Computed values

At the PBEsol level, In2SbP [P-4m2] shows a mixing enthalpy with respect to F-43m InSb and F-43m InP of 48.16 meV per atom.